Simulation summary

MoVSe3Te (P3m1, trigonal) was studied in rMS-RPBEl, where its mean density of states in a window of roughly ±0.4 eV centred on EF equals 0.308 states/eV per atom, its electron spin polarization in an energy window around EF equals -9.69 % and its largest atomic spin magnetic moment equals 1.115 μB.
InPd4Bi2Sb (Imm2, orthorhombic) was studied in r2SCAN, where its mean density of states in a window of roughly ±0.4 eV centred on EF equals 0.447 states/eV per atom, its modulus of rigidity (Hill average) equals 26.21 GPa, its Young's modulus E in the Hill approximation equals 72.57 GPa, its ΔH_mix relative to InPd4Sb3 (Imm2) and InPd4Bi3 (Imm2) equals 0.696 meV/atom, its Poisson's ratio (Hill) equals 0.384 and its aggregate compressional wave velocity VP equals 3.647 km s⁻¹.
Sr2AgCu3Sb4 (P-4m2, tetragonal) was studied in r2SCAN, where its mean density of states in a window of roughly ±0.4 eV centred on EF equals 0.305 states/eV per atom.
Within r2SCAN, Zn-site Al (Al(Zn)) in Pd2NiZn (P4/mmm, tetragonal) (substituted fraction x = 1/8) is found to have a mean density of states in a window of roughly ±0.4 eV centred on EF of 0.827 states/eV per atom.
Within PBEsol, a neutral H interstitial in Zr5Ge3 (Fmmm) (32-atom cell) is found to have a mean density of states in a window of roughly ±0.4 eV centred on EF of 0.843 states/eV per atom.
Within PBEsol, Cu7Ag (P-6m2) is found to have a mean density of states in a window of roughly ±0.4 eV centred on EF of 0.339 states/eV per atom, a highest phonon frequency at q = 0 for the cell used in the calculation of 252.9 1/cm and an enthalpy of mixing ΔH_mix with respect to pure P63/mmc silver and P63/mmc copper of 52.37 meV/atom.
Within rVV10, a neutral Ta interstitial in TiHfTaSe6 (P3m1) (36-atom cell) is found to have a mean density of states in a window of roughly ±0.4 eV centred on EF of 0.487 states/eV per atom.
A neutral Si-on-Pt antisite (5-fold site) in La2Pt3AgSi4 (P-4m2) (40-atom cell) was studied in PBEsol, where its mean density of states in a window of roughly ±0.4 eV centred on EF equals 0.403 states/eV per atom.
Within r2SCAN, Ru3RhAl4 (I4/mmm, tetragonal) is found to have a mean density of states in a window of roughly ±0.4 eV centred on EF of 0.575 states/eV per atom.
Rh-site Ru (Ru(Rh)) (next to 12 Rh) in YRh7 (Fm-3m, cubic) (substituted fraction x = 1/28) was studied in LDA, where its mean density of states in a window of roughly ±0.4 eV centred on EF equals 1.037 states/eV per atom.
Within r2SCAN, a neutral Ta-on-W antisite defect (Ta(W)) (next to 8 W) in TaW8 (I4/mmm, tetragonal) (27-atom host supercell) (remark: doubtful) is found to have a mean density of states in a window of roughly ±0.4 eV centred on EF of 0.398 states/eV per atom.
Zr-site Hf (Hf(Zr)) (site 1 of 2) in Zr3NbC4 (Cmmm, orthorhombic) (substituted fraction x = 1/12) was studied in PBEsol, where its mean density of states in a window of roughly ±0.4 eV centred on EF equals 0.255 states/eV per atom.
La2Cu2O5 (Pbam, orthorhombic) was studied in OFR2, where its mean density of states in a window of roughly ±0.4 eV centred on EF equals 0.248 states/eV per atom.
C-site Si (Si(C)) in Cr23C6 (Fm-3m, cubic) (substituted fraction x = 1/6) was studied in HSE06, where its mean density of states in a window of roughly ±0.4 eV centred on EF equals 0.532 states/eV per atom.
Sr3InO (Pm-3m, cubic) was studied in PBEsol, where its mean density of states in a window of roughly ±0.4 eV centred on EF equals 0.681 states/eV per atom, its modulus of rigidity (Hill average) equals 20.66 GPa, its Young's modulus E in the Hill approximation equals 53.37 GPa, its stiffness matrix element C11 equals 55.80 GPa, its stiffness matrix element C12 equals 36.06 GPa and its stiffness matrix element C44 equals 33.73 GPa.
Hf4TaNb3N4 (I4mm, tetragonal) was studied in PBEsol, where its mean density of states in a window of roughly ±0.4 eV centred on EF equals 0.474 states/eV per atom, its modulus of rigidity (Hill average) equals 109.1 GPa, its Young's modulus E in the Hill approximation equals 282.2 GPa, its ΔH_mix relative to HfNbN (P4/nmm) and HfTaN (P4/nmm) equals 0.115 meV/atom, its Poisson's ratio (Hill) equals 0.293 and its aggregate compressional wave velocity VP equals 5.500 km s⁻¹.
Within PBEsol, a neutral Mo vacancy in HfMoO4 (Cmmm) (24-atom cell) is found to have a mean density of states in a window of roughly ±0.4 eV centred on EF of 0.240 states/eV per atom, an electron spin polarization in an energy window around EF of 55.48 %, a total spin moment per cell of 1.999 μB and a largest atomic spin magnetic moment of 1.006 μB.
Within TM, a neutral Te vacancy (3-fold site) in Ti4SnTe8 (I-4m2) (26-atom cell) is found to have a mean density of states in a window of roughly ±0.4 eV centred on EF of 0.561 states/eV per atom, an electron spin polarization in an energy window around EF of 40.93 %, a total spin moment per cell of 6.347 μB and a largest atomic spin magnetic moment of 0.785 μB.
A neutral vacant Sc site (Va(Sc)) (11-fold site) in Sc5Pd2As (Fmmm, orthorhombic) (32-atom host supercell) was studied in PBEsol, where its mean density of states in a window of roughly ±0.4 eV centred on EF equals 0.976 states/eV per atom.
A neutral C interstitial in Hf3NbC4 (Cmmm) (32-atom cell) was studied in PBEsol, where its mean density of states in a window of roughly ±0.4 eV centred on EF equals 0.229 states/eV per atom.
Pt-site Mn (Mn(Pt)) in NaPt3O4 (Pm-3n, cubic) (substituted fraction x = 1/12) was studied in r2SCAN+rVV10, where its mean density of states in a window of roughly ±0.4 eV centred on EF equals 0.156 states/eV per atom, its electron spin polarization in an energy window around EF equals 25.30 %, its total spin moment per cell equals 3.568 μB and its largest atomic spin magnetic moment equals 3.252 μB.
A neutral vacant Pt site (Va(Pt)) (10-fold site) in LaPt3Sn (P4mm, tetragonal) (30-atom host supercell) was studied in r2SCAN, where its mean density of states in a window of roughly ±0.4 eV centred on EF equals 0.427 states/eV per atom.
A neutral Rh self-interstitial (Rh(i)) in BaIrRhO6 (P312, trigonal) (27-atom host supercell) was studied in PBEsol (remark: doubtful: the average over energy may be far from the value at the Fermi level itself, and can even change the other way), where its mean density of states in a window of roughly ±0.4 eV centred on EF equals 0.581 states/eV per atom.
Ti4NiAgAl6 (Imm2, orthorhombic) was studied in r2SCAN, where its mean density of states in a window of roughly ±0.4 eV centred on EF equals 0.641 states/eV per atom.
Within r2SCAN, Pb substituting for Pt in PtTe2 (P-3m1) (1 in 9) is found to have a mean density of states in a window of roughly ±0.4 eV centred on EF of 0.379 states/eV per atom.
TaTi5O12 (C2/m) was studied in WC, where its mean density of states in a window of roughly ±0.4 eV centred on EF equals 0.461 states/eV per atom.
A neutral Ge-on-Sn antisite defect (Ge(Sn)) (next to 4 Ge) in Sn2Si5C2Ge5 (P1, triclinic) (28-atom host supercell) was studied in SOGGA, where its mean density of states in a window of roughly ±0.4 eV centred on EF equals 0.117 states/eV per atom.
Within HISS, Zn-site Cu (Cu(Zn)) in SrMgZn (P-6m2, hexagonal) (substituted fraction x = 1/12) is found to have a mean density of states in a window of roughly ±0.4 eV centred on EF of 0.614 states/eV per atom.
Within HSE12, a neutral Cu-on-Ag antisite defect (Cu(Ag)) (next to 8 Ag and 4 Cu) in Ag7Cu (I4/mmm, tetragonal) (32-atom host supercell) is found to have a mean density of states in a window of roughly ±0.4 eV centred on EF of 0.228 states/eV per atom.
A neutral vacant W site (Va(W)) in V3W (Fm-3m, cubic) (32-atom host supercell) was studied in r2SCAN, where its mean density of states in a window of roughly ±0.4 eV centred on EF equals 1.302 states/eV per atom.
Ir-site Ru (Ru(Ir)) in Ba2Ir2BSn2 (C2/m, monoclinic) (substituted fraction x = 1/8) was studied in r2SCAN, where its mean density of states in a window of roughly ±0.4 eV centred on EF equals 0.378 states/eV per atom.
Within AM05, La-site Ba (Ba(La)) in LaScC (Pmmn, orthorhombic) (substituted fraction x = 1/12) is found to have a mean density of states in a window of roughly ±0.4 eV centred on EF of 0.952 states/eV per atom.